DFT results

| Formula | Case | Theory | NQCC of ¹¹⁵In [MHz] | Atomic spin population (Voronoi partitioning) [electrons] |
|---|---|---|---|---|
| bixbyite In₂O₃ | substitutional Ga on the In site next to substitutional Mo on the In site, charge +1, spin 1, on the In site with 6 O at a mean 2.18 Å and the In site with 6 O at a mean 2.19 Å, about C1 symmetry, nucleus: In with 6 O at 2.13 to 2.26 Å, 3.38 Å from the atom with the most spin | DD-PBE0 on HSE06 geometries | 127 | 0.009 |